DFT results

transition-state theory on ωB97M-V//r2SCAN+rVV10 predicts that the reaction O-H* + Hf(OiPr)4 → O-Hf(OiPr)3* + iPrOH (Hf(OiPr)4 = tetraisopropoxohafnium) on model SiOCH: methylated a-SiO2, 2.8 Si-CH3 nm⁻², 1.4 OH nm⁻² (1.45 nm² supercell, gas pressure 10 Pa) (remark: not checked against measurements; one patch of a glass that a learned potential made; the slab may have a lower form) has an Arrhenius-form activation energy for release of the gaseous product from the surface at 250 °C of 0.93 eV and a 250 °C desorption rate constant of the gaseous product, as log10(k/s⁻¹) of 8.7.

transition-state theory on ωB97M-V//r2SCAN+rVV10 gives the reaction C4H4N* + H2 → pyrrole + H* at a full inhibitor layer of pyrrole (bound by pyrrole + OH* → C4H4N* + H2O; 2.7 per nm²) on a-Al2O3 (7.2 OH/nm²) (1.11 nm² supercell, gas pressure 10 Pa) (remark: r2SCAN+rVV10 missed its lab check on layers' densities and losses; one patch of a glass that a learned potential made; the slab has a lower form) an Arrhenius-form activation energy for release of the gaseous product from the surface at 250 °C of 0.66 eV and a 250 °C desorption rate constant of the gaseous product, as log10(k/s⁻¹) of 9.8.

transition-state theory on r2SCAN+rVV10 predicts that the reaction [C5H7O2]* + Ru(chd)(CO)3 → [C5H7O2]Ru(chd)(CO)2* + CO (Ru(chd)(CO)3 = tricarbonyl(1,3-cyclohexadiene)ruthenium) at a full inhibitor layer of acetylacetone (enol) (bound by Hacac + NH2* → C5H7O2* + NH3; 3.4 per nm²) on a-Si3N4 with 4.3 NH2/nm² and 4.3 NH/nm² (1.16 nm² supercell, gas pressure 10 Pa) (remark: not checked against measurements; its edge-sharing tetrahedra may be unusually reactive; one patch of a glass that a learned potential made; the slab has a lower form; with estimated vibrations) has an Arrhenius-form activation energy for release of the gaseous product from the surface at 250 °C of 0.14 eV, a log10 of the attempt frequency for desorption of the volatile product in s⁻¹ at 250 °C of 13.9 and a 250 °C desorption rate constant of the gaseous product, as log10(k/s⁻¹) of 12.6.

transition-state theory on r2SCAN+rVV10 gives the reaction O-H* + HfI4 → O-HfI3* + HI at a full inhibitor layer of (dimethylamino)trimethylsilane (bound by SiMe3(NMe2) + H* → SiC3H9* + C2H7N; 2.5 per nm²), less one molecule per cell, on a-HfO2 (6.7 OH/nm²) (1.19 nm² supercell, gas pressure 10 Pa) (remark: not checked against measurements; one patch of a glass that a learned potential made; the rate leaves out the wait in a deeper state, so may be far too fast; with estimated vibrations) an Arrhenius-form activation energy for release of the gaseous product from the surface at 250 °C of 0.49 eV, a log10 of the attempt frequency for desorption of the volatile product in s⁻¹ at 250 °C of 15.5 and a 250 °C desorption rate constant of the gaseous product, as log10(k/s⁻¹) of 10.8.